At the TM level, Hf2GeN (space group P63/mmc) shows an energy of formation of -1.25 eV/atom.
At the AM05 level, ordered Ba0.5Sr0.5ZnGe (space group P-3m1) shows a volume of 25.4 Å³/atom.
According to DFT (r2SCAN), ordered Ga0.5Al0.5N (space group P4/mmm) (at 12 GPa) has a lowest optical phonon at the zone centre (negative if imaginary) of 251.6 cm⁻¹.
At the hybrid DFT (HSE06) level, ordered Si0.5Ge0.125Sn0.375 (space group Cmm2) (remark: without LO-TO splitting) shows a top optical phonon of 439 cm-1.
According to PET-OMAD-S (machine-learned potential), Ta3VPt4 (space group I4/mmm) has a transverse speed of sound in a polycrystal of 2.735 km/s and an elastic Debye temperature of 365.1 K.
According to DFT-PBEsol, EuGe2-type BaSi2 (+2.4% uniaxial strain along [0001], other dimensions held) has a lowest optical phonon at the zone centre (negative if imaginary) of 136.8 cm⁻¹.
According to DFT-PBEsol, RbTlPb2Cl6 (space group R3) has a lowest optical phonon at the zone centre (negative if imaginary) of 38.72 cm⁻¹, a mean electronic relative permittivity of 3.923 and a long-wavelength refractive index (mean over directions) of 1.981.
According to DFT-PBEsol, rhombohedral LaFeO3 (-3% uniaxial strain along [0001], other dimensions held) has a density of states within about 0.2 eV of the Fermi level of 0.562 states/eV per atom, a spin polarisation near the Fermi level of -60.38 % and a largest spin moment on one atom of 2.317 μB. In the lab, unstrained LaFeO3 (Pnma) shows an ordered moment of 4.6 μB (for Fe).
At the BEEF-vdW level, HgIn2PbBr4 (space group C2/m) shows a volume of 38.8 Å³/atom.
At the DFT (r2SCAN) level, Ba4PbO5 (space group I4) shows a lowest optical phonon at the zone centre (negative if imaginary) of -65.77 cm⁻¹.
At the DFT-PBEsol level, L12 Ni3Ge (remark: doubtful: the average over energy may be far from the value at the Fermi level itself, and can even change the other way) shows a density of states within about 0.2 eV of the Fermi level of 0.589 states/eV per atom.
According to optB86b-vdW, Mg2Cd4SeSTe4 (space group Cm) has a mean electron mass of 0.10 m_e.
According to DD-RSH-CAM, Fr2MnCdBrCl5 (space group Cm) has a calculated band gap of 6.47 eV.
At the MACE-MPA-0 (machine-learned potential) level, TaWCo6 (space group P4/mmm) shows a shear modulus (Hill average) of 132.8 GPa, a Young's modulus (Hill average) of 337.1 GPa, an elastic constant C11 of 382.5 GPa, an elastic constant C12 of 176.4 GPa, an elastic constant C13 of 177.4 GPa and an elastic constant C33 of 368.1 GPa.
According to GLLB-SC, Na2BeGeSe3S (space group P1) has a calculated band gap of 3.62 eV.
At the DFT-PBEsol level, Li2PtIn (space group F-43m) shows an electron-phonon coupling constant λ of 0.393 and an electrons' mean free path at 300 K of 11.21 nm.
At the hybrid DFT (HSE06) level, Nb3CuAu2Zn6 (space group Cmmm) shows a lowest optical phonon at the zone centre (negative if imaginary) of 52.70 cm⁻¹.
According to DFT (r2SCAN), ScY2LuO6 (space group P3m1) has a volume of 12.7 Å³/atom.
According to r²SCAN+D3(BJ), Sr2SCl2 (space group P-3m1) (on the lattice of Ca2SCl2) (remark: without LO-TO splitting) has a top optical phonon of 282 cm-1.
At the DFT-PBEsol level, GaSbTe3 (space group P21/m) shows a lowest optical phonon at the zone centre (negative if imaginary) of 17.40 cm⁻¹.
At the r²SCAN+rVV10 level, W2TiMoTe8 (space group P3m1) (remark: without LO-TO splitting) shows a top optical phonon of 299 cm-1.
According to DFT (LDA), CaLaAuGa (space group F-43m) has a volume of 23.8 Å³/atom.
According to TASK, BaCa2Br6 (space group P-31m) has a mean electron mass of 1.13 m_e.
According to DFT (r2SCAN), CaLu2AlO (space group P4/mmm) (on the lattice of CaY2AlO) has a mean distance to the nearest neighbour of 2.562 Å and a mean distance from the Lu site to its 2 nearest neighbours of 2.375 Å.